Q: What does HSE06-D3(BJ)//r²SCAN+rVV10 with a CCSD(T) cluster correction give for the etch step (*O)3SiF + Cl(g) → (*O)2SiClF + *O• (Cl• breaking the Si-O back bond, from the Si side) on amorphous-phase SiO₂, θ(F) = 4.1 nm⁻² (Si site with initial d(Si–F) = 1.56 Å and d(Si–O) = 1.61, 1.62, 1.63 Å, 1.45 nm² supercell) (remark: this method missed its lab check on barriers; one patch of a glass that a learned potential made; one site of one small amorphous model; semilocal DFT tends to lower or remove radicals' barriers; the surface is metastable, as it has a lower form; without the halogen atom's spin-orbit coupling)?
A: The energy of the TS referenced to the separated reactants is 1.41 eV.

Task: estimate the r2SCAN result for Cl bound to the V vacancy in hexagonal V₂AlC in P6₃/mmc (3-fold V-coordinated Cl, one Al atom transferred from the Al to the V sublattice).
Answer: q_Bader(Cl) -0.92 e and QTAIM atomic basin volume of Cl 17.8 Å^3

Task: estimate the optB88-vdW//rev-vdW-DF2 result for the reaction NH3* → NH2* + H* on Ru(10-15) precovered with 2.2 tmm per nm² (1.35 nm² cell, tmm: trimethylenemethane) (remark: the same calculation in rev-vdW-DF2 missed its lab check on clean surfaces' barriers; the layer has a lower arrangement that the search missed; counts from the reactant's rearranged layer; the top may be too high, as its layer is in a higher form than the reactant's; the search may have missed a lower arrangement of the layer; any barrier to entering the layer is left out).
Answer: transition-state energy referenced to the vapor-phase reactant -0.16 eV

Q: What does RPBE//rev-vdW-DF2 give for the surface step NH₃* + Br* → NH₂* + HBr* on an Mo(321) slab carrying 6.3 preadsorbed Br atoms per nm² (A = 1.11 nm²) (remark: not checked against measurements; the layer rearranges into a higher form than its reference, and a lower one may exist)?
A: The ΔrE for separately adsorbed species is 0.95 eV.

Task: estimate the HSE06 (partly with r²SCAN force constants) + T-matrix and Boltzmann transport result for substitutional Pt on the In site (Pt_In) in bixbyite In₂O₃ in Ia-3 (S₆-symmetric In site, q = +2, 1 unpaired electron(s), no free-carrier scattering, 1×10²⁰ cm⁻³) (remark: the same calculation in r2SCAN missed its lab check on dopants that give free carriers; the defect's scattering is probably a little low; leaves out scattering by the defect's spin or reorientation).
Answer: lattice thermal conductivity at 300 K with defect scattering from force-constant changes only 11.7 W/mK

Task: estimate the r²SCAN on HSE06 geometries result for the vacancy-Be pair (V_N–Be_B) in c-BN (charge -1, spin 1/2, about Cs symmetry, nucleus: B with 4 N at 1.56 to 1.57 Å, 2.5 Å from the atom with the most spin) (remark: in a test radical the isotropic part was over 25% off the all-electron value).
Answer: isotropic component of the boron-11 hyperfine interaction 13.8 MHz and ¹¹B anisotropic hyperfine constant b (A∥ = a + 2b) 1.22 MHz

Q: What does HSE06 give for interstitial O near the interface of SiO2 on Si(111) (5.6 Å into the amorphous SiO2 from interface 2, bonded to 2 Si at charge 0, bonded to 2 Si at charge -2) (remark: one site in one model; the defect moves or rebonds away from this site; its depth differs with its charge)?
A: The total spin moment in charge state -2 is 0.00 Bohr magnetons, the d(O–Si), shortest bond of the O atom, q = -2 is 1.602 angstrom and the Q(O) from IAO analysis, charge state -2 is -0.93 e.

Q: What does harmonic transition-state theory on optB88-vdW//rev-vdW-DF2 give for the reaction N2H4* → 2 NH2* on Ir(211) precovered with 1.6 hfac per nm² (1.82 nm² cell, hfac: hexafluoroacetylacetonate) (remark: the same calculation in rev-vdW-DF2 missed its lab check on clean surfaces' barriers; any barrier to entering the layer is left out)?
A: The log10 of the reactive sticking coefficient at 300 °C, neglecting site blocking by the layer is 0.0.

Task: estimate the r²SCAN+rVV10 result for the reaction O-H* + O-SiH2(NEt2)* → (O)2SiH2* + HNEt2 (later ligand exchange; following O-H* + SiH2(NEt2)2 → O-SiH2(NEt2)* + HNEt2; the grafted Si is bonded to one O of the surface) on OH/H-terminated Si(100)-(2×1) (one of each per dimer, all OH on the same side of the dimer row) (simulation cell of area 1.18 nm²).
Answer: outward dipole moment of the cell at the transition state relative to the unreacted surface 0.57 e Å, Hirshfeld charge on the reacting O atom in the transition state -0.39 e, Hirshfeld charge on the reacting H atom in the transition state 0.10 e, Hirshfeld charge on the reacting Si atom in the transition state 0.42 e and Hirshfeld charge on the reacting N atom in the transition state -0.06 e

Q: What does DD-RSH-CAM give for substitutional Nb on the Zr site (Nb_Zr) in tetragonal ZrO₂ (remark: this charge state isn't settled)?
A: The distance between Nb and its nearest neighbor O in the -3 charge state is 2.11 angstrom and the distance of the Nb atom from the lattice site, charge -3 is 0.48 angstrom.

Q: What does RPBE ΔSCF on r²SCAN+rVV10 geometries give for a C atom (bonded to H, 2 C and Co, and to Si of the surface) of intact adsorbed CoCp(CO)2 on NiSi(010) (clean surface, Pnma indexing, b = shortest axis) (θ = 0.89 nm⁻²) (remark: its lab check passed, but had no case like this; the thin slab distorts; the surface is metastable, as it has a lower form; partly dissociated, with a bond stretched by over 18%)?
A: The C 1s binding energy (referenced to the Fermi level, calibrated to one measured line) is 283.97 eV.

Task: estimate the r²SCAN molecular dynamics result for the recoil ejection of Hf from the surface of initially bare monoclinic HfO2(-111), then modified (O replaced by S: 0.8 per nm²) (kick along the outward normal to the Hf atom, which has 5 Hf-O and 1 Hf-S bonds to the surface and lies 1.13 Å below the highest atom, 1.31 nm² cell at 0 K, one trajectory after a recoil of 17.93 eV, the departing fragment being the kicked atoms with any ligands that hung on them, less any that have broken away).
Answer: F_restore on the departing fragment, t = 129.43 fs 0.71 eV/Å, F_restore on the departing fragment, t = 170.8 fs 2.34 eV/Å, F_restore on the departing fragment, t = 231.33 fs -1.89 eV/Å and F_restore on the departing fragment, t = 284.56 fs -2.28 eV/Å